Al2MgH8, nanosheet, +0.5% biaxial strain in its plane by HSE06 → electron affinity 2.74 eV
GaAlIn4Se3S3 [No. 8], +1% biaxial strain in the (001) plane by SevenNet-l3i5+D3(BJ) (machine-learned potential) (remark: doubtful: it relaxed to a cell whose proportions differ from the given one's by over 8%) → volume 22.9 Å³/atom